Calculated properties

LC-ωPBE-D3(BJ)/SMD//B3LYP-D4 run on aqueous Si(NH2)2(OH)-OSiH3 + HF + H3O⁺ reaction (Si–O cleavage, silicon oxynitride cluster model), 3 further explicit waters, etchant at 1 mol/L, its parts already together, associative path (remark: this method missed its lab check) finished: ΔG_RC relative to isolated reactants (T = 25 °C) = -22.4 kJ/mol, Gibbs free energy of the first transition state (Si-F bond formation and 2 H transfers) relative to the separated reactants at 25 °C = -7.5 kJ/mol, ΔG for forming the first intermediate, an adduct, from the separate reactants at 25 °C = -63.1 kJ/mol, G(TS2, 2 H transfers) − G(separated reactants) at 25 °C = -59.5 kJ/mol, free energy of intermediate 2 (an adduct) with respect to the isolated reactants at 25 °C = -106.8 kJ/mol, free energy of the Si–O bond-forming transition state TS3 relative to the isolated reactants at 25 °C = -81.0 kJ/mol